First-principles data

At the r2SCAN level, SrPd₃Se₄ [Pm3̄n] shows a bulk modulus of 84 GPa.
According to r2SCAN, IrAg₇₁Al₈ [P4/m] has a shear modulus of 29 GPa and an E of 81 GPa.
At the r2SCAN level, the (103) facet of NiPd₂Pt₂ [I4/mmm] shows a surface energy per unit area of 1.87 J/m^2.
At the HSE06+D3 level, CsSiBr₃ [R3m] shows a computed E_g (direct) of 1.48 eV, a computed band-gap energy (incl. SOC) of 1.47 eV, a ρ_calc of 3.96 g/cm^3 and a decomposition energy ΔE_d (compound minus competing phases) of 132 meV/atom.
According to HSE06, K3MoO5 [P4/nmm] has a computed E_g (direct) of 3.55 eV, a ρ_calc of 2.61 g/cm^3 and a decomposition energy ΔE_d (compound minus competing phases) of 64 meV/atom.
According to r²SCAN+rVV10, the (111) facet of Li₄In₆Se₁₁ [C2] (remark: perhaps lowered by a distortion) has a surface energy per unit area of 0.64 J/m^2.
According to r2SCAN, Ni₃Ga₂Ge [P2₁2₁2₁] has a mean atomic volume of 12.3 Å^3/atom.
According to r²SCAN+D4, the (0001) facet of SbSiTe₃ [R3̄] has a VBM depth below vacuum of 4.95 eV.
At the HSE06's gap, shifted by Allen-Heine-Cardona theory (r²SCAN) and a learned potential's expansion (of a structure that only it relaxed) level, AgScS₂ [P3m1] shows a band gap at 300 K using r2SCAN phonons of 2.42 eV.
At the r2SCAN level, LaHfF7 [P21/c] shows a formation enthalpy of -4.25 eV per atom.
According to r2SCAN, Zn3Be4O7 [P63] has a mean atomic volume of 8.7 Å^3/atom.
According to r2SCAN, Ba₂Ca₃Si₂N₆ [C2/m] has a ρ_calc of 4.22 g/cm^3, a decomposition energy ΔE_d (compound minus competing phases) of 44 meV/atom and a cohesive energy of 4.94 eV per atom.
At the r²SCANh level, Ca7CuZn8O16 [Pmn21] shows a mean atomic volume of 11.6 Å^3/atom.
According to RPBE, the (211) facet of Mo₂CoB₂ [Immm] (remark: on (211), nearest to B and Co) has a RPBE energy barrier for dissociative chemisorption of N₂(g) of 0.54 eV, a RPBE energy barrier for N₂ dissociation from the molecularly adsorbed state of 0.99 eV and a N₂ dissociation TS energy (RPBE) of 0.54 eV.
According to r2SCAN, CuTiRuO₆ [P4₂nm] has a bulk modulus of 200 GPa.
According to r2SCAN, MgNiIr₅CdB₂ [P2/m] has a ρ_calc of 14.99 g/cm^3, a decomposition energy ΔE_d (compound minus competing phases) of 29 meV/atom, a cohesive energy of 5.81 eV per atom and a N(E_F) of 0.40 per eV per atom.
At the r²SCAN+rVV10 level, ZnNiP₂S₆ [P2₁/c] shows a net spin moment of 0.00 μ_B/atom.
According to r2SCAN, Ta₄AlC₃ MAX phase has a ρ_calc of 12.79 g/cm^3, a decomposition energy ΔE_d (compound minus competing phases) of 4 meV/atom, a cohesive energy of 7.90 eV per atom and a N(E_F) of 0.35 per eV per atom. As measured, Ta4AlC3 (P63/mmc) has a density of 13.2 g/cm³ (β (413 MAX phase), theoretical density from lattice parameters).
According to r2SCAN, Ag₂AlO₂ [R3̄m] has a net spin moment of 0.00 μ_B/atom.
According to r2SCAN, TiNi₁₅Si₄ [P4/mmm] has a shear modulus of 111 GPa and an E of 287 GPa.
According to r²SCAN+rVV10, averaged at 300 K, SiBAsO₆ [C2] has an average hole effective mass of 9.12 m0.
At the r2SCAN level, NaCaSnSbO6 [R-3] shows a ρ_calc of 5.05 g/cm^3 and a cohesive energy of 4.73 eV per atom.
According to r2SCAN, CsSc₆Se₈ [P2/m] has a mean atomic volume of 26.1 Å^3/atom.
According to r2SCAN, the (101) surface of ZrTa5C5 [C2/m] has a surface energy per unit area of 1.99 J/m^2.